Calculated properties

When InSn₄ [#71] is calculated with r²SCAN, the avg. Bader charge (In) is 0.11 e and the avg. Bader charge (Sn) is -0.03 e.